{"compound": "In₈AsP₂Sb₅", "space_group": "Cm, monoclinic", "method": "DFT (r2SCAN)", "ΔH_mix relative to In₈P₃Sb₅ (Cm) and In₈As₃Sb₅ (Cm) [meV atom⁻¹]": 0.167}